Simulation summary

RPBE//r2SCAN+rVV10 gives the reaction Al* + 3 F* + 2 HBr(g) → Al vacancy + AlFBr2(g) + 2 HF(g) at a top Al atom (originally bonded to 6 F) on α-AlF3(01-12) at its sixfold site (1.92 nm² cell) (remark: r2SCAN+rVV10 missed its lab check on which materials etch) an overall reaction energy per atom removed of 3.71 eV.

ωB97M-V//r2SCAN+rVV10 gives the reaction Sn* + 4 F* + 3 CF3COOH(g) → Sn vacancy + SnF(CF3COO)3(g) + 3 HF(g) at a top Sn atom (originally bonded to 6 F) on SnF4(001) (1.65 nm² cell) (remark: r2SCAN+rVV10 missed its lab check on which materials etch) an overall reaction energy per atom removed of 4.05 eV.

rev-vdW-DF2//r2SCAN+rVV10 gives the reaction Zr* + 4 F* + HBr(g) → Zr vacancy + ZrF3Br(g) + HF(g) at a top Zr atom (originally bonded to 6 F) on amorphous ZrF4 model (1.39 nm² supercell) (remark: r2SCAN+rVV10 missed its lab check on which materials etch; one site of one small amorphous model) an overall reaction energy per atom removed of 2.62 eV.

RPBE//r2SCAN+rVV10 predicts that the etch reaction YF3(s) + HBr(g) → YF2Br(g) + HF(g) of bulk YF3 (Pnma) (remark: only r2SCAN+rVV10 has a lab check's verdict) has an overall reaction energy per atom removed of 2.62 eV.

r2SCAN+rVV10 predicts that the reaction Hf* + 4 F* + Ga(NMe2)3(g) → Hf vacancy + HfF3(NMe2)(g) + GaF(NMe2)2(g) at a top Hf atom (originally bonded to 6 F; already out on the surface, 6.3 Å from its lattice site) on fluorinated monoclinic HfO2(-111), with 18.3 F per nm² (in a rebuilt form of the surface, 1.31 nm² cell) (remark: this method missed its lab check on which materials etch; the surface has many rebuilt forms, and lower ones may exist; the surface is metastable, as it has a lower form) has an overall reaction energy per atom removed of 2.96 eV.

r2SCAN+rVV10 gives the etch reaction LaCl3(s) + 3 Hdmae(g) → La(dmae)3(g) + 3 HCl(g) (dmae = 2-dimethylaminoethoxide) of LaCl3 (bulk) (P63/m) an overall reaction energy per atom removed of 3.91 eV.

RPBE//r2SCAN+rVV10 gives the reaction Ca* + 2 F* + 2 pyridine(g) → Ca vacancy + CaF2(py)2(g) (py = pyridine) at a top Ca atom (originally bonded to 7 F) on CaF2(111) (1.52 nm² cell) (remark: not checked against measurements) an overall reaction energy per atom removed of 3.28 eV.

HSE06-D3(BJ)//r2SCAN+rVV10 gives the reaction Mg* + 2 HCl(g) + THF(g) → Mg vacancy holding 2 H + MgCl2(THF)(g) at a top Mg atom (originally bonded to 5 O) on bare MgO(100) (1.41 nm² cell) (remark: not checked against measurements) an overall reaction energy per atom removed of -0.03 eV.

RPBE//r2SCAN+rVV10 gives the reaction Sc* + 3 F* + NH3(g) → Sc vacancy + ScF3(NH3)(g) at a top Sc atom (originally bonded to 6 F) on ScF3 (100) facet at its site of sixfold coordination (1.62 nm² supercell) (remark: not checked against measurements; includes a rearrangement of the surface; the vacancy's form may be peculiar to r2SCAN+rVV10) an overall reaction energy per atom removed of 2.98 eV.

ωB97M-V//r2SCAN+rVV10 predicts that the etch reaction MnCl2(s) + THF(g) → MnCl2(THF)(g) of bulk MnCl2 (R-3m) (remark: only r2SCAN+rVV10 has a lab check's verdict) has an overall reaction energy per atom removed of 1.38 eV.

HSE06-D3(BJ)//r2SCAN+rVV10 gives the etch reaction CuCl(s) + SMe2(g) → CuCl(SMe2)(g) of CuCl (bulk) (F-43m) (remark: only r2SCAN+rVV10 has a lab check's verdict) an overall reaction energy per atom removed of 0.75 eV.

rev-vdW-DF2//r2SCAN+rVV10 predicts that the reaction Hf* + 4 Cl* + Hacnac(g) → Hf vacancy + HfCl3(acnac)(g) + HCl(g) (acnac = 4-iminopent-2-en-2-olate) at a top Hf atom (originally bonded to 4 O and 3 Cl) on chlorinated monoclinic HfO2(-111), with 9.2 Cl per nm² (1.31 nm² cell) (remark: r2SCAN+rVV10 missed its lab check on which materials etch; includes the strain of a crowded layer; may include a rearrangement of the surface) has an overall reaction energy per atom removed of 0.43 eV.

RPBE//r2SCAN+rVV10 gives the reaction Hf* + 4 F* + 2 Hhfac(g) → Hf vacancy + HfF2(hfac)2(g) + 2 HF(g) at a top Hf atom (originally bonded to 6 F) on HfF4 (-111) (1.78 nm² supercell) (remark: r2SCAN+rVV10 missed its lab check on which materials etch) an overall reaction energy per atom removed of 1.49 eV.

r2SCAN+rVV10 gives the reaction Cu* + 2 HCl(g) + 2 PMe3(g) → Cu vacancy holding 2 H + CuCl2(PMe3)2(g) at a top Cu atom (originally bonded to 3 O) on adsorbate-free CuO(111) (1.39 nm² supercell) (remark: not checked against measurements; another spin state is close in energy; r2SCAN+rVV10 distorts this crystal's cell) an overall reaction energy per atom removed of -3.30 eV.

ωB97M-V//r2SCAN+rVV10 gives the reaction Al* + 3 F* + CH3CN(g) → Al vacancy + AlF3(CH3CN)(g) at a top Al atom (originally bonded to 3 F and 3 O) on fluorinated (0001)-oriented alpha-phase Al2O3, fluorine areal density 10.2×10¹⁴ cm⁻² (1.37 nm² cell of a rebuilt version of the surface) (remark: not checked against measurements; the surface has many rebuilt forms, and lower ones may exist) an overall reaction energy per atom removed of 3.26 eV.

r2SCAN+rVV10 predicts that the etch reaction PdCl2(s) + H(Me2amd)(g) → PdCl(Me2amd)(g) + HCl(g) (Me2amd = N,N'-dimethylacetamidinate) of PdCl2 (bulk) (Pnnm) has an overall reaction energy per atom removed of 2.33 eV.

r2SCAN+rVV10 gives the reaction Zn* + 2 F* + 2 Al(CH3)3(g) → Zn vacancy + Zn(CH3)2(g) + 2 AlF(CH3)2(g) at a top Zn atom (originally bonded to 5 F) on ZnF2(101) (1.32 nm² cell) (remark: this method missed its lab check on which materials etch) an overall reaction energy per atom removed of 1.18 eV.

rev-vdW-DF2//r2SCAN+rVV10 gives the reaction Mg* + 2 F* + H2O(g) → Mg vacancy + MgF(OH)(g) + HF(g) at a top Mg atom (originally bonded to 5 F) on MgF2 (110) (1.58 nm² supercell) (remark: r2SCAN+rVV10 missed its lab check on which materials etch) an overall reaction energy per atom removed of 6.09 eV.

r2SCAN+rVV10 predicts that the etch reaction CrF3(s) + Hhfac(g) → CrF2(hfac)(g) + HF(g) of CrF3 (bulk) (R-3c) has an overall reaction energy per atom removed of 3.11 eV.

RPBE//r2SCAN+rVV10 predicts that the reaction Cu* + Br* + NH3(g) → Cu vacancy + CuBr(NH3)(g) at a top Cu atom (originally bonded to 3 Br) on CuBr(110) (1.78 nm² cell) (remark: not checked against measurements; the whole slab distorted, so it may not be the real surface) has an overall reaction energy per atom removed of -0.06 eV.

HSE06-D3(BJ)//r2SCAN+rVV10 predicts that the reaction Ga* + 3 HCl(g) + 2 N2H4(g) → Ga vacancy holding 3 H + GaCl3(N2H4)2(g) at a top Ga atom (originally bonded to 3 O) on bare β-Ga2O3(010) (1.37 nm² cell) (remark: not checked against measurements; the surface is metastable, as it has a lower form) has an overall reaction energy per atom removed of -6.31 eV.

RPBE//r2SCAN+rVV10 predicts that the reaction Ga* + 3 F* + DME(g) → Ga vacancy + GaF3(DME)(g) (DME = 1,2-dimethoxyethane) at a top Ga atom (originally bonded to 5 F) on fivefold site on the (01-12) surface of GaF3 (2.01 nm² supercell) (remark: not checked against measurements) has an overall reaction energy per atom removed of 1.61 eV.

ωB97M-V//r2SCAN+rVV10 gives the etch reaction BaF2(s) + CH3OH(g) → BaF(OCH3)(g) + HF(g) of BaF2 (bulk) (Fm-3m) (remark: only r2SCAN+rVV10 has a lab check's verdict) an overall reaction energy per atom removed of 4.89 eV.

HSE06-D3(BJ)//r2SCAN+rVV10 predicts that the reaction Li* + F* + H2O(g) → Li vacancy + Li(OH)(g) + HF(g) at a top Li atom (originally bonded to 5 F) on LiF(100) (1.18 nm² cell) (remark: r2SCAN+rVV10 missed its lab check on which materials etch) has an overall reaction energy per atom removed of 4.98 eV.